DFT results

With DD-RSH-CAM, we obtain for the Fe interstitial in ordered Ga0.125Al0.875N (Cm, #8) (ordered alloy) (remark: a lower state may be missing; this method missed its lab check on levels) a zero phonon line (hole capture at charge +1) of 3.02 eV, a relaxation energy (hole capture at charge +1) of 0.78 eV, a mean phonon energy (hole capture at charge +1) of 90 meV, a lower bound on the Huang Rhys factor (hole capture at charge +1) of 8.6, a classical barrier to nonradiative capture (hole capture at charge +1) of 1.61 eV and an emission peak if radiative (hole capture at charge +1) of 2.24 eV.
Calculations on Ru at the Zr position in tetragonal zirconium oxide with DD-RSH-CAM yield a zero phonon line (hole capture at charge -1) of 3.58 eV, a relaxation energy (hole capture at charge -1) of 1.02 eV, a mean phonon energy (hole capture at charge -1) of 66 meV, a lower bound on the Huang Rhys factor (hole capture at charge -1) of 15.4, a classical barrier to nonradiative capture (hole capture at charge -1) of 1.61 eV and an emission peak if radiative (hole capture at charge -1) of 2.56 eV.
With r2SCAN+rVV10 with HSE06 band edges, we obtain for the Ti interstitial in ordered In0.75Al0.25As (P-43m, #215) (ordered alloy) (remark: a lower state may be missing; a charge may not be stable) a zero phonon line (electron capture at charge +3) of 0.54 eV, a relaxation energy (electron capture at charge +3) of 0.12 eV, a mean phonon energy (electron capture at charge +3) of 24 meV, a lower bound on the Huang Rhys factor (electron capture at charge +3) of 4.9, a classical barrier to nonradiative capture (electron capture at charge +3) of 0.37 eV and an emission width at 300 K (electron capture at charge +3) of 0.19 eV.
With DD-RSH-CAM, we obtain for Co on a lattice site in cubic diamond (carbon) (remark: this method missed its lab check on levels) a zero phonon line (hole capture at charge -1) of 3.06 eV, a relaxation energy (hole capture at charge -1) of 0.22 eV, a mean phonon energy (hole capture at charge -1) of 101 meV, a lower bound on the Huang Rhys factor (hole capture at charge -1) of 2.1, a classical barrier to nonradiative capture (hole capture at charge -1) of 9.34 eV and an emission peak if radiative (hole capture at charge -1) of 2.85 eV.
With r2SCAN with HSE06 band edges + a polaron self-interaction correction, we obtain for Si on Sc's site in ScAl7N8 (Cm) (an ordered alloy) (remark: this method missed its lab check on levels) a zero phonon line (hole capture at charge 0) of 4.97 eV, a relaxation energy (hole capture at charge 0) of 0.69 eV, a mean phonon energy (hole capture at charge 0) of 79 meV, a lower bound on the Huang Rhys factor (hole capture at charge 0) of 8.8, a classical barrier to nonradiative capture (hole capture at charge 0) of 6.64 eV and an emission width at 300 K (hole capture at charge 0) of 0.58 eV.
Calculations on Ga at the B position in h-boron nitride with r2SCAN+rVV10 with HSE06 band edges (remark: may be too deep) yield a zero phonon line (hole capture at charge -2) of 4.54 eV, a relaxation energy (hole capture at charge -2) of 1.02 eV, a mean phonon energy (hole capture at charge -2) of 93 meV, a lower bound on the Huang Rhys factor (hole capture at charge -2) of 11.0, a classical barrier to nonradiative capture (hole capture at charge -2) of 3.05 eV and an emission width at 300 K (hole capture at charge -2) of 0.74 eV.
Calculations on vanadium at the La position in A-type lanthanum(III) oxide with DD-RSH-CAM (remark: this method missed its lab check on levels) yield a zero phonon line (hole capture at charge 0) of 3.30 eV, a relaxation energy (hole capture at charge 0) of 1.56 eV, a mean phonon energy (hole capture at charge 0) of 73 meV, a lower bound on the Huang Rhys factor (hole capture at charge 0) of 21.4, a classical barrier to nonradiative capture (hole capture at charge 0) of 0.49 eV and an emission peak if radiative (hole capture at charge 0) of 1.74 eV.
With DD-RSH-CAM, we obtain for Mg at the Li position in ferroelectric lithium metatantalate (R3c, #161) (remark: this method missed its lab check on levels) a zero phonon line (hole capture at charge 0) of 6.17 eV, a relaxation energy (hole capture at charge 0) of 0.85 eV, a mean phonon energy (hole capture at charge 0) of 97 meV, a lower bound on the Huang Rhys factor (hole capture at charge 0) of 8.8, a classical barrier to nonradiative capture (hole capture at charge 0) of 8.28 eV and an emission peak if radiative (hole capture at charge 0) of 5.32 eV.